Calculated properties

DFT (PBEsol) gives a sheet of OsReO6 (+3.2% biaxial strain in its plane) a total magnetic moment per atom of 0.13 μ_B/atom. rMS-RPBEl gives tetragonal TiRu2Ni [P4/mmm, No. 123] (lattice fixed to that of WRu2Ni) a total magnetic moment per atom of 0.00 μ_B/atom. DFT (PBEsol) predicts that Fe3In4 [C2/m] (at 4 GPa) has a total magnetic moment per atom of 0.00 μ_B/atom. r2SCAN meta-GGA gives monoclinic Mn2TaNbO8 [P2, No. 3] a total magnetic moment per atom of 0.67 μ_B/atom.